When gaseous [AlH3]2 (name: aluminium trihydride dimer) is calculated with binary-encounter-Bethe (BEB) theory on Hartree-Fock orbitals with an ωB97M-V threshold (remark: not checked against measurements), the total electron ionization cross section at 12 eV is 0.138 Å², the total electron ionization cross section at 15 eV is 1.43 Å², the total electron ionization cross section at 20 eV is 3.87 Å², the total electron ionization cross section at 30 eV is 6.81 Å², the total electron ionization cross section at 50 eV is 8.39 Å² and the total electron ionization cross section at 70 eV is 8.31 Å².

We ran binary-encounter-Bethe (BEB) theory on Hartree-Fock orbitals with an ωB97M-V threshold on gaseous ZrOBr2 (name: dibromooxozirconium) (remark: not checked against measurements; Hartree-Fock's electronic state may differ from DFT's) and found that its total electron ionization cross section at 12 eV is 0.186 Å², its total electron ionization cross section at 15 eV is 2.10 Å², its total electron ionization cross section at 20 eV is 5.43 Å², its total electron ionization cross section at 30 eV is 9.31 Å², its total electron ionization cross section at 50 eV is 12.2 Å² and its total electron ionization cross section at 70 eV is 12.7 Å².

We ran binary-encounter-Bethe (BEB) theory on Hartree-Fock orbitals with an ωB97M-V threshold on gaseous CoHCl (name: chlorohydridocobalt) (remark: not checked against measurements; Hartree-Fock's electronic state may differ from DFT's) and found that its total electron ionization cross section at 12 eV is 0.105 Å², its total electron ionization cross section at 15 eV is 1.14 Å², its total electron ionization cross section at 20 eV is 2.79 Å², its total electron ionization cross section at 30 eV is 4.89 Å², its total electron ionization cross section at 50 eV is 6.50 Å² and its total electron ionization cross section at 70 eV is 6.79 Å².

We ran binary-encounter-Bethe (BEB) theory on Hartree-Fock orbitals with an ωB97M-V threshold on gaseous NiO2 (name: nickel dioxide) (remark: not checked against measurements; Hartree-Fock's electronic state may differ from DFT's; a ground state's spin is unsure) and found that its total electron ionization cross section at 12 eV is 0.0366 Å², its total electron ionization cross section at 15 eV is 0.288 Å², its total electron ionization cross section at 20 eV is 1.18 Å², its total electron ionization cross section at 30 eV is 2.71 Å², its total electron ionization cross section at 50 eV is 4.35 Å² and its total electron ionization cross section at 70 eV is 5.01 Å².

We ran binary-encounter-Bethe (BEB) theory on Hartree-Fock orbitals with an ωB97M-V threshold on gaseous OsO3 (name: osmium trioxide) (remark: not checked against measurements; Hartree-Fock's electronic state may differ from DFT's) and found that its total electron ionization cross section at 12 eV is 0.0276 Å², its total electron ionization cross section at 15 eV is 0.293 Å², its total electron ionization cross section at 20 eV is 1.46 Å², its total electron ionization cross section at 30 eV is 3.88 Å², its total electron ionization cross section at 50 eV is 6.27 Å² and its total electron ionization cross section at 70 eV is 7.14 Å².

When gaseous AuF (name: gold monofluoride) is calculated with binary-encounter-Bethe (BEB) theory on Hartree-Fock orbitals with an ωB97M-V threshold (remark: not checked against measurements; its ionization threshold is unsure; Hartree-Fock's electronic state may differ from DFT's), the total electron ionization cross section at 12 eV is 0.0797 Å², the total electron ionization cross section at 15 eV is 0.614 Å², the total electron ionization cross section at 20 eV is 2.07 Å², the total electron ionization cross section at 30 eV is 4.18 Å², the total electron ionization cross section at 50 eV is 6.07 Å² and the total electron ionization cross section at 70 eV is 6.69 Å².

We ran binary-encounter-Bethe (BEB) theory on Hartree-Fock orbitals with an ωB97M-V threshold on gaseous SnF4(C2H4) (name: (ethylene)tetrafluorotin) (remark: not checked against measurements) and found that its total electron ionization cross section at 12 eV is 0.0137 Å², its total electron ionization cross section at 15 eV is 0.279 Å², its total electron ionization cross section at 20 eV is 1.50 Å², its total electron ionization cross section at 30 eV is 5.01 Å², its total electron ionization cross section at 50 eV is 8.74 Å² and its total electron ionization cross section at 70 eV is 10.2 Å².

When gaseous EtPO3H2 (name: ethylphosphonic acid) is calculated with binary-encounter-Bethe (BEB) theory on Hartree-Fock orbitals with an ωB97M-V threshold (remark: not checked against measurements), the total electron ionization cross section at 12 eV is 0.0984 Å², the total electron ionization cross section at 15 eV is 0.646 Å², the total electron ionization cross section at 20 eV is 2.82 Å², the total electron ionization cross section at 30 eV is 6.84 Å², the total electron ionization cross section at 50 eV is 10.7 Å² and the total electron ionization cross section at 70 eV is 12.0 Å².

When gaseous ZnMe(OAc) (name: (acetato)(methyl)zinc) is calculated with binary-encounter-Bethe (BEB) theory on Hartree-Fock orbitals with an ωB97M-V threshold (remark: not checked against measurements), the total electron ionization cross section at 12 eV is 0.205 Å², the total electron ionization cross section at 15 eV is 0.935 Å², the total electron ionization cross section at 20 eV is 3.20 Å², the total electron ionization cross section at 30 eV is 7.04 Å², the total electron ionization cross section at 50 eV is 10.7 Å² and the total electron ionization cross section at 70 eV is 11.9 Å².

When gaseous n-C6H14 (name: hexane) is calculated with binary-encounter-Bethe (BEB) theory on Hartree-Fock orbitals with an ωB97M-V threshold (remark: not checked against measurements), the total electron ionization cross section at 12 eV is 0.110 Å², the total electron ionization cross section at 15 eV is 1.34 Å², the total electron ionization cross section at 20 eV is 4.92 Å², the total electron ionization cross section at 30 eV is 10.4 Å², the total electron ionization cross section at 50 eV is 15.1 Å² and the total electron ionization cross section at 70 eV is 16.2 Å².

When gaseous CHClBr2 (name: dibromochloromethane) is calculated with binary-encounter-Bethe (BEB) theory on Hartree-Fock orbitals with an ωB97M-V threshold (remark: not checked against measurements), the total electron ionization cross section at 12 eV is 0.302 Å², the total electron ionization cross section at 15 eV is 2.09 Å², the total electron ionization cross section at 20 eV is 5.18 Å², the total electron ionization cross section at 30 eV is 9.21 Å², the total electron ionization cross section at 50 eV is 12.3 Å² and the total electron ionization cross section at 70 eV is 12.7 Å².

When gaseous ReO2Cl (name: chlorodioxorhenium) is calculated with binary-encounter-Bethe (BEB) theory on Hartree-Fock orbitals with an ωB97M-V threshold (remark: not checked against measurements; Hartree-Fock's electronic state may differ from DFT's), the total electron ionization cross section at 12 eV is 0.206 Å², the total electron ionization cross section at 15 eV is 0.646 Å², the total electron ionization cross section at 20 eV is 2.48 Å², the total electron ionization cross section at 30 eV is 5.47 Å², the total electron ionization cross section at 50 eV is 8.21 Å² and the total electron ionization cross section at 70 eV is 9.05 Å².

When gaseous TaEtCl4 (name: tetrachloro(ethyl)tantalum) is calculated with binary-encounter-Bethe (BEB) theory on Hartree-Fock orbitals with an ωB97M-V threshold (remark: not checked against measurements; Hartree-Fock's electronic state may differ from DFT's), the total electron ionization cross section at 12 eV is 0.208 Å², the total electron ionization cross section at 15 eV is 1.85 Å², the total electron ionization cross section at 20 eV is 6.95 Å², the total electron ionization cross section at 30 eV is 13.9 Å², the total electron ionization cross section at 50 eV is 19.7 Å² and the total electron ionization cross section at 70 eV is 20.8 Å².

When gaseous ZnHBr (name: bromohydridozinc) is calculated with binary-encounter-Bethe (BEB) theory on Hartree-Fock orbitals with an ωB97M-V threshold (remark: not checked against measurements), the total electron ionization cross section at 12 eV is 0.427 Å², the total electron ionization cross section at 15 eV is 1.76 Å², the total electron ionization cross section at 20 eV is 3.63 Å², the total electron ionization cross section at 30 eV is 5.78 Å², the total electron ionization cross section at 50 eV is 7.29 Å² and the total electron ionization cross section at 70 eV is 7.45 Å².

We ran binary-encounter-Bethe (BEB) theory on Hartree-Fock orbitals with an ωB97M-V threshold on gaseous NHCl2 (name: dichloroamine) (remark: not checked against measurements) and found that its total electron ionization cross section at 12 eV is 0.186 Å², its total electron ionization cross section at 15 eV is 1.02 Å², its total electron ionization cross section at 20 eV is 2.81 Å², its total electron ionization cross section at 30 eV is 5.46 Å², its total electron ionization cross section at 50 eV is 7.73 Å² and its total electron ionization cross section at 70 eV is 8.24 Å².

When gaseous TeOCl2 (name: dichlorooxotellurium) is calculated with binary-encounter-Bethe (BEB) theory on Hartree-Fock orbitals with an ωB97M-V threshold (remark: not checked against measurements), the total electron ionization cross section at 12 eV is 0.155 Å², the total electron ionization cross section at 15 eV is 1.08 Å², the total electron ionization cross section at 20 eV is 3.70 Å², the total electron ionization cross section at 30 eV is 7.32 Å², the total electron ionization cross section at 50 eV is 10.4 Å² and the total electron ionization cross section at 70 eV is 11.1 Å².